unsupported 5-cation-layer (111) slab cleaved from ferroelectric o-HfO$_2$ (Pca21), polarization axis c, -1.5% applied biaxial strain, adsorbate-free; LDA on r2SCAN+rVV10 geometries (remark: not checked against measurements); energy of the equally strained crystal that it was cut from relative to the bulk monoclinic (P21/c) phase without strain 48.7 meV per cation; vacuum level at the polarization's positive face minus that at its negative face -2.22 eV
unsupported 5-cation-layer (111) slab cleaved from ferroelectric o-Hf$_{0.5}$Zr$_{0.5}$O$_2$ (Pca21), polar axis: c, cation order: alternating Hf/Zr planes, biaxial strain: +3%, adsorbates: none; LDA on r2SCAN+rVV10 geometries (remark: not checked against measurements); energy of the equally strained crystal that it was cut from relative to the bulk monoclinic (P21/c) phase without strain 138.3 meV per cation; vacuum level at the polarization's positive face minus that at its negative face -0.47 eV
substrate-free ZrO$_2$ film 5 cation layers thick, cut parallel to the (101) plane of the tetragonal P42/nmc crystal, +3% biaxially strained bare slab, indexed to a 3.6 × 3.6 × 5.2 Å cell; r2SCAN on r2SCAN+rVV10 geometries (remark: not checked against measurements); energy of the equally strained crystal that it was cut from relative to the bulk monoclinic (P21/c) phase without strain 110.5 meV per cation